DFT results

Formula; Space group; System; Functional; Interatomic distance d_Si–O from the defect Si, averaged over 2 adjacent O atoms [angstrom]; Total spin moment m_spin [Bohr magnetons]
hafnium zirconate; Pc, #7; silicon–vacancy defect pair (Si_Hf–V_O), polar orthorhombic phase, alternating Hf and Zr (001) planes, -2 charge state, 3-fold coordinated O site, C1 symmetry; DFT-r2SCAN; 1.733; 0